Calculated properties

With SevenNet-0 (machine-learned potential), we obtain for a Sn_{In} center (site 1 of 2) in In₂GaSb₃ [P3m1, no. 156] (1 of 8 replaced) a substitution energy of 0.29 eV.
Calculations on a Br_{Se} center (site 4 of 5) in Cd₆SSe₅ [Cm, no. 8] (1 of 15 replaced) with PBE yield a substitution energy of 0.41 eV.
With MACE-MPA-0 (machine-learned potential), we obtain for P substituting for S (next to 3 Ta) in TaWS2Se2 [P3m1] (1 in 8) (remark: doubtful: it includes the strain energy of another functional's geometry) a substitution energy of 1.59 eV.
With PBEsol+D3(BJ), we obtain for a Ge_{P} center in zinc tin phosphide (ZnSnP₂) [P-4m2, no. 115] (1 of 16 replaced) (remark: doubtful: it includes the strain energy of another functional's geometry) a substitution energy of 1.14 eV.
With r2SCAN, we obtain for a Co_{Ni} center (10-fold site) in PtNi₃Ge₂Si₂ [Amm2, no. 38] (1 of 12 replaced) (remark: doubtful: it includes the strain energy of another functional's geometry) a substitution energy of 0.08 eV.
Calculations on a Cl_{I} center in Hg₂AsI [R3m, no. 160] (1 of 7 replaced) with LDA yield a substitution energy of -0.02 eV.
With PBE, we obtain for a S_{P} center (next to 1 P) in CuPt-ordered InGaP₂ [R3m, no. 160] (1 of 14 replaced) (remark: doubtful: it includes the strain energy of another functional's geometry) a substitution energy of 0.25 eV.
Calculations on Bi substituting for S in 3R-Ta2CS2 [R-3m] (1 in 14) with PBE+D3(BJ) yield a substitution energy of 2.09 eV.
With PBE+D3(BJ), we obtain for a S_{F} center in tetragonal magnesium fluoride (1 of 16 replaced) (remark: doubtful: it includes the strain energy of another functional's geometry) a substitution energy of 6.36 eV.
Calculations on a Zr_{Na} center in NaCu₂ [Fd-3m, no. 227] (1 of 8 replaced) with PBEsol+SOC (remark: doubtful: it includes the strain energy of another functional's geometry) yield a substitution energy of -0.47 eV.
With PBEsol, we obtain for a W_{Ta} center in AlB2-type tantalum diboride (1 of 8 replaced) a substitution energy of 1.74 eV.
With PBE+rVV10L, we obtain for a Se_{As} center (site 8 of 8) in Sc₃B₅As₈ [Pm, no. 6] (1 of 16 replaced) (remark: doubtful: it includes the strain energy of another functional's geometry) a substitution energy of -0.60 eV.
With MACE-MPA-0 (machine-learned potential), we obtain for Pb substituting for Ga in GaAlO3 [R-3] (1 in 8) a substitution energy of 4.13 eV.
With SevenNet-l3i5 (machine-learned potential), we obtain for a P_{Si} center (site 2 of 3) in Si₅C [I-4m2, no. 119] (1 of 45 replaced) (remark: doubtful: it relaxed to a cell whose proportions differ from the given one's by over 8%) a substitution energy of -0.25 eV.
Calculations on a N_{S} center in MgSn₂SSe₂ [P-3m1, no. 164] (1 of 4 replaced) with PBE yield a substitution energy of 2.58 eV.
Calculations on S substituting for C in VNbC2 [P-6m2] (1 in 18) with r2SCAN (remark: doubtful: it includes the strain energy of another functional's geometry) yield a substitution energy of -1.26 eV.
Calculations on a Zn_{Na} center in calcite-type sodium nitrate (1 of 8 replaced) with PBE+D3 (remark: doubtful: it includes the strain energy of another functional's geometry) yield a substitution energy of 2.98 eV.
Calculations on Ag substituting for Ni in Co3NiSi8 [Pm-3m] (1 in 4) with PBEsol (remark: doubtful) yield a substitution energy of 2.83 eV.
With PBE, we obtain for a Na_{Ti} center in titanium trialuminide (TiAl₃) [C2/m, no. 12] (1 of 8 replaced) a substitution energy of 2.50 eV.
Calculations on an Au_{Ni} center in Y₂PdNiBi₂ [R3m, no. 160] (1 of 4 replaced) with MACE-MPA-0+D3(BJ) (machine-learned potential) yield a substitution energy of 0.03 eV.
With PBEsol, we obtain for Se substituting for S (8-fold site) in RbCu4S3 [P4/mmm] (1 in 12) a substitution energy of 0.21 eV.
Calculations on a Sn_{Sb} center in AsSbSe₃ [Pnma, no. 62] (1 of 8 replaced) with rVV10 yield a substitution energy of 0.06 eV.
Calculations on a Se_{Br} center in P-gold monobromide (doped at 1 in 16, biaxially strained by +1.2% in the (001) plane) with r2SCAN (remark: doubtful: it includes the strain energy of another functional's geometry) yield a substitution energy of 1.01 eV.
Calculations on an As_{Te} center in Li₃SbTe₄ [P-43m, no. 215] (1 of 16 replaced) with MACE-MPA-0 (machine-learned potential) yield a substitution energy of 1.27 eV.